Calculated properties

compound; symmetry; system; functional; remark; result
clean (100)-oriented TiN surface; -; "Cl atom (bonded to Si, and to Ti of the surface; one of 2 alike) of intact adsorbed SiCl2, θ = 0.86 nm⁻²"; r2SCAN ΔSCF on r2SCAN+rVV10 geometries; its lab check passed, but had no case like this; Cl 2p3/2 binding energy (referenced to the Fermi level, calibrated to one measured line) 200.01 eV
HfZrO4; Pc; Ti on Hf's site next to interstitial H, polar orthorhombic phase, Hf and Zr in alternate (001) planes, charge -2, spin 1/2, about C1 symmetry, nucleus: H with 1 Zr at 1.96 Å, 1 Hf at 1.98 Å and 2 O at 2.13 to 2.15 Å, part of the defect, 2.59 Å from the atom with the most spin; r2SCAN on HSE06 geometries; -; "¹H isotropic hyperfine coupling constant -2.23 MHz; axial component b of the ¹H hyperfine tensor (with A∥ = a + 2b) 4.84 MHz; site spin magnetisation (Voronoi-cell integration) 0.007 electrons"
hydroxylated α-Al2O3(0001), with 15.3 bridging OH per nm²; -; "C atom (in C10H14IrO4; bonded to H and 2 C; C-C 1.40 Å) of the adsorbed product of the step O-H* + Ir(acac)3 → O-Ir(acac)2* + Hacac, coverage 0.73 per nm²"; HSE06 ΔSCF on r2SCAN+rVV10 geometries; "not checked against measurements; the product may have lower forms"; core-level C 1s binding-energy shift (relative to C bonded to H and 2 C in gaseous Ir(acac)3) -0.70 eV
SiHCl₃* → SiHCl₂* + Cl* on the Si-terminated NiSi₂(111) surface with 1.7 PF₃/nm² preadsorbed; -; 1.15 nm² surface supercell; optB88-vdW//rev-vdW-DF2; "the same calculation in rev-vdW-DF2 missed its lab check on clean surfaces' barriers; DFT didn't follow the whole path; it binds differently on the clean surface"; ΔEa,app (covered − clean), with gas-phase reference states -0.13 eV
Si₃H₈* → SiH₃SiH₂SiH₂* + H* on the Si-terminated NbSi₂(10-12) surface with 7.8 CH₃O/nm² preadsorbed; -; 1.53 nm² surface supercell; harmonic transition-state theory on RPBE//rev-vdW-DF2; "the surface itself rearranges; the layer rearranges into a higher form than its reference, and a lower one may exist; the barrier may be too high, as the path starts above the reactants' lowest state"; log10 of the reverse rate coefficient in s⁻¹ per surface site at 300 °C, for unit coverages of the reacting species 3.2
dimolybdenum nitride (Mo₂N); #141; vanadium diffusing interstitially; RPBE on r2SCAN geometries; "not checked against measurements; the host's order may not be its lowest; the perfect host can distort, which makes this less sure"; dissolution energy of V at the rate-limiting saddle point (reference: bulk vanadium) 4.49 eV
La,H-codoped monoclinic Hf₀.₅Zr₀.₅O₂ (P21/c) with La on 6.25% of cation sites and H on 3.12% of anion sites; -; cell and ions relaxed to zero stress, single Hf₁₅Zr₁₅La₂O₆₂H₂ SQS cell; HSE06 on r2SCAN+rVV10 geometries; not checked against measurements; computed energy band gap (counting any defect levels) 5.4 eV
AbA BaB AbA BaB AbA stacking polytype of 5-layer WSe₂; -; stacking written from the bottom layer up, anion sites capitalized; optB86b-vdW; "not checked against measurements; sensitive to the choice of valence shells"; binding energy per pair of adjacent layers 25.43 meV/Å^2